Calculated properties

crystal	symmetry	system	functional	remark	formation energy [eV atom⁻¹]
Ni4AgAl5	P4/mmm	-	DFT (LDA)	doubtful: it includes the strain energy of another functional's geometry	-0.6
Co4Ni	I4/m	-	DFT-PBEsol	-	0.0
NaLuSe2	R-3m	-	DFT (LDA)	doubtful: it includes the strain energy of another functional's geometry	-1.7
Co2ZnAl3	P4/mmm	-	DFT (LDA)	doubtful: it includes the strain energy of another functional's geometry	-0.4
LiAg4Zn4	I4/mmm	-	r2SCAN+SOC	-	-0.1
AgSbH5F	I4mm	-	hybrid DFT (HSE06)	doubtful: it includes the strain energy of another functional's geometry	0.0
ordered Mg0.75Zn0.25Se	I-42m	-	AM05	-	-1.1
WNi3Zn2	P4/mmm	-	AM05	doubtful: it includes the strain energy of another functional's geometry	-0.2
BaSr2Zn	P4/mmm	-	DFT (r2SCAN)	-	-0.1
ordered In0.5Ga0.5S0.5Te0.5	P-3m1	2D form, 1-layer	DFT (LDA)	doubtful: it includes the strain energy of another functional's geometry	-0.3
RbGaF3	P-1	-	DFT-PBEsol	-	-2.6
Zr3NbN3	Cmcm	-	DFT-PBEsol	-	-1.6